{"compound": "V₁₃Re₂", "space_group": "P1̄", "system": "(12̄1) facet", "method": "r²SCAN", "E_vac − EF [eV]": 4.8}
{"compound": "CaBi4O9", "space_group": "P2/c", "method": "phonons at Γ and the response to a field (r2SCAN)", "total (electronic + ionic) dielectric constant passed to AMSET": 25.5, "effective polar-optical-phonon (POP) energy [meV]": 43}
{"compound": "Cu2ScO4", "space_group": "C2/c", "method": "r2SCAN+U", "net magnetic moment μ [Bohr magnetons per atom]": 0.0}
{"compound": "Cr₂TcS₄", "space_group": "C2/m", "method": "HSE06", "calculated direct gap Eg^dir [eV]": 0.85}